Calculated properties

1. the gas-phase reaction AsCl2(NEtMe) → AsCl2 + NEtMe: r²SCAN-D4//PBE0-D3(BJ) (remark: not checked against measurements) DH_298 (bond dissociation enthalpy) 226.5 kJ/mol
2. 4H-SiC(0001), with one H on each top Si atom, band of the bend of SiH bonded to three C (10 modes per cell) at the reacting site before the step Si-H* + HfCl4 → Si-HfCl3* + HCl, 1.0 nm² cell: rev-vdW-DF2 harmonic band position averaged over modes with intensities as weights 754 cm-1
3. rocksalt scandium monoarsenide: PBEsol + Boltzmann transport with electron-phonon scattering (remark: the same calculation in r2SCAN missed its lab check on Hall coefficients for a constant mean free path) low-field Hall coefficient R0 at T = 295 K 1.94 ×10⁻¹⁰ m³/C, phonon-limited μH(295 K) 14 cm² V⁻¹ s⁻¹
4. wurtzite gallium(III) nitride (P6_3mc), hydrogen–boron complex (H_i–B_Ga), charge +1, Cs symmetry, local vibrational mode: the highest of 13, mainly a stretch of N-H: r2SCAN v = 0 → 1 transition wavenumber in this mode's one-dimensional anharmonic potential 3368 cm-1, first overtone ν02 (anharmonic) 6592 cm-1, anharmonic fundamental frequency with H replaced by D 2482 cm-1, frequency ratio r = ω_H/ωD including anharmonicity 1.357, (ν_anh − ν_harm)/ν_harm -4.2 %